Simulation summary

monoclinic Sc3AuN (space group C2/c, no. 15) / r2SCAN / shortest Sc–N bond length: 2.22 Å / shortest Sc–Au bond length: 2.75 Å
orthorhombic CsPH2 (space group Imm2, no. 44) / r2SCAN+rVV10 / CBM effective mass: 0.63 mₑ